Computed values

Crystal  Space group  Theory  Remark  Result
CrO₆V₂  P4₂/mnm  r2SCAN+U  -  formation energy from the elements -2.36 eV/atom
Cu₂Ge₂O₅  P1̄  DFT (r2SCAN)  -  formation energy from the elements -1.31 eV/atom
BaGeO2  Cmcm  hybrid DFT (HSE06)  -  magnetization M 0.00 Bohr magnetons per atom
O₅SbW  P1  r2SCAN+rVV10  -  formation energy from the elements -1.98 eV/atom
GaNbO₆W  P4/nmm  DFT (r2SCAN)  -  density ρ 5.96 g/cc; formation energy with respect to competing phases 210 meV atom⁻¹; cohesive energy 6.01 eV/atom
Cd₇GeTe₈  P3m1  HSE06+D3  -  computed band gap including spin-orbit coupling 0.84 eV; density ρ 5.75 g/cc; formation energy with respect to competing phases 69 meV atom⁻¹
CoGa2TiO6  C2/c  r2SCAN+U  -  maximum local magnetic moment 2.60 μB; net magnetization 0.00 T; FM stabilisation energy against the most favourable competing order -0.7 meV per magnetic atom
BiAlO3  P212121  DFT (r2SCAN)  -  volume 15.0 A^3/atom
Ag₄Bi₂Mg  C2/m  r2SCAN+rVV10  -  formation energy from the elements -0.05 eV/atom
Ge₆PtRh₆Y₄  Im3̄m  DFT (r2SCAN)  -  volume 17.3 A^3/atom
Al₁₆Fe₃₂Ta₁₅Ti  Im3̄m  DFT (r2SCAN)  -  B_0 238 GPa
CrTiO4  Cmmm  DFT (r2SCAN)  -  formation energy from the elements -2.70 eV/atom
BiMgNi₂  P3  r2SCAN+rVV10  -  formation energy from the elements -0.12 eV/atom
CrGa₃Te₆  Cm  r2SCAN+rVV10  -  maximum local magnetic moment 3.21 μB; net magnetization 0.11 T; FM stabilisation energy against the most favourable competing order 2 meV per magnetic atom
Ca₅P₄V  P3m1  DFT (r2SCAN)  -  density ρ 2.31 g/cc; formation energy with respect to competing phases 229 meV atom⁻¹; cohesive energy 3.90 eV/atom
NiPdSi  P-62m  DFT (r2SCAN)  the crystal is unstable  energy released in the reaction with solid sulfur 0.68 eV per S atom